α-cristobalite SiO2(101) with 4.9 NH2 per nm², reaction N-H* + GaMe3 → N-GaMe2* + CH4 (first ligand exchange), 1.63 nm² cell / r2SCAN+rVV10 (remark: the surface is metastable, as it has a lower form) / ZPE contribution to Ea (from the adsorbed state): -0.13 eV / change in zero-point energy from the separated reactants to the transition state: -0.05 eV / ΔZPE of adsorption prior to reaction: 0.08 eV / reaction zero-point energy change ΔZPE (infinitely separated reactants to infinitely separated products): 0.03 eV